Simulation summary

crystal; symmetry; system; functional; remark; result; experimental value
alpha-elemental bismuth; -; (11-20) slab, 11.5 Å thick film; GGA-PBE; -; surface energy σ 0.36 J/m^2; Bi (phase not stated): mean surface energy 0.55 J/m² (523 K, approximate value)
Al2BrP; -; 2D form; HSEsol; -; theoretical E_g 1.01 eV; -
ordered Hf0.5Zr0.5N; P4/mmm, #123; (110) slab, 9.1 Å thick film; GGA-PBE; -; average DOS within approximately ±0.2 eV of the Fermi level 0.424 states/eV per atom; -
chalcopyrite silver gallium diselenide; -; (110) slab, 6.3 Å thick film; r²SCAN; -; ionisation energy 5.98 eV; -
ordered Cd0.5Zn0.5Se0.5Te0.5; P3m1, #156; (11-20) slab, 4.4 Å thick film; HSE06@PBE; -; theoretical E_g 3.11 eV; -
La2Sb; I4/mmm; (100) surface, 4.7 Å film; GGA-PBE; -; E_vac − E_F 2.73 eV; -
chalcopyrite ZGP; -; (110) slab, 5.8 Å thick film; DFT-LDA; doubtful: it includes the strain energy of another functional's geometry; surface energy σ 1.06 J/m^2; -
LiSbSr; Pnma, #62; (010) slab, 4.7 Å thick film; PBE0@PBE; -; ionisation energy 3.92 eV; -
InGaAl2N4; Cm; (010) surface, 6.5 Å film; GGA-PBEsol; -; surface energy σ 1.83 J/m^2; -
WC-type niobium mononitride; P-6m2, #187; O_i× defect, 36-site supercell, μ_Nb at the Nb-rich limit; r²SCAN; -; E_form 0.17 eV; -
cotunnite-type calcium difluoride; -; v_Ca× defect, 24-site supercell, μ_F at the F-rich limit; SevenNet-0 (machine-learned potential); -; E_form 1.35 eV; -
CNb2P MAX phase; -; Sc_Nb defect, site fraction 1/16; PET-OMAD-S (machine-learned potential); -; substitutional energy -0.63 eV; -
CoFe3; Cmmm, #65; (010) slab, 6.0 Å thick film; GGA-PBEsol; -; E_vac − E_F 4.13 eV; -
Bi2BrCl5; -; sheet; PBE+D3(BJ); doubtful; ionisation energy 7.53 eV; -
elemental silicon-I; -; -; GGA-PBEsol; -; "aggregate compressional wave velocity V_P 8.691 km/s; shear sound speed (polycrystalline) 5.139 km/s; θ_D from elastic constants 623.9 K"; longitudinal speed of sound 9.1 km/s, transverse speed of sound 5.34 km/s, Debye temperature 658 K (diamond, below 4 K)
MoS4Ti; P-6m2, #187; Cl_S defect (next to 3 Mo), site fraction 1/16; r²SCAN+D3(BJ); -; "cell length a 3.248 Å; unit-cell parameter c 12.05 Å; mean distance between the dopant and its 3 nearest neighbours 2.494 Å; relative change in mean atomic volume -0.464 %"; -
ordered MgS0.75Te0.25; Pm, #6; -; GGA-PBEsol; -; electron effective mass 0.23 m0; -
GeSb2Te4 (GST-124); R3m, #160; -; rev-vdW-DF2; -; "theoretical width of the largest electronic gap close to E_F 0.227 eV; theoretical E_LUMO − E_HOMO 0.227 eV"; -
hexagonal BaTiO3; P63/mmc; Fe substituting for Ti (site 2 of 2), 1 in 6; r²SCAN; -; theoretical E_LUMO − E_HOMO 0.000 eV; -
ordered Sc0.5Ga0.25Al0.25N; Cm, #8; -; DFT-LDA; -; formation enthalpy -1.62 eV per atom; -
B2FeNi; Pmn2_1, #31; -; BLYP; -; average volume per atom 8.3 Å³/atom; -
S6Sn2Zr; C2/m, #12; 2D form, 2-layer-thick film; HSE06@PBE; -; ionisation energy 7.21 eV; -
YSc5N6; C2/m; -; GGA-PBE; without LO-TO splitting; highest Γ-point phonon frequency 630 1/cm; -
Ca2N2Zn; I4/mmm, #139; -; optB88-vdW; -; electron effective mass 1.22 m0; -
AlSb (aluminium antimonide); -; (110)-oriented slab, approximately 9 Å thick, with P on the outermost Sb sites; RPBE; -; EA 4.08 eV; -
Ga2Al4P2Sb3As; P1; -; MACE-MPA-0+D3(BJ) (machine-learned potential); -; "aggregate compressional wave velocity V_P 5.258 km/s; shear sound speed (polycrystalline) 2.787 km/s; θ_D from elastic constants 319.8 K"; -
GeSi3O8; C2/m; neutral O vacancy (site 1 of 3), 36-atom cell, from the pure elements; MACE-MPA-0 (machine-learned potential); -; E_form 5.79 eV; -
Hf2Se3Te3Zr; P3m1, #156; -; DFT-LDA; -; average DOS within approximately ±0.4 eV of the Fermi level 0.241 states/eV per atom; -
YCl; R-3m; sheet, 3 layers; LDA (VWN); doubtful: it includes the strain energy of another functional's geometry; cleavage energy E_cl 0.13 J/m^2; -
PbSe; Cmcm; sheet, 1 layer; DFT-LDA; -; cleavage energy E_cl 0.38 J/m^2; -
CsKNaAlH6; F-43m; -; GGA-PBEsol; -; average volume per atom 14.1 Å³/atom; -
B8Nb3Zr; P6/mmm, #191; -; revPBE+SOC; -; average DOS within approximately ±0.4 eV of the Fermi level 0.312 states/eV per atom; -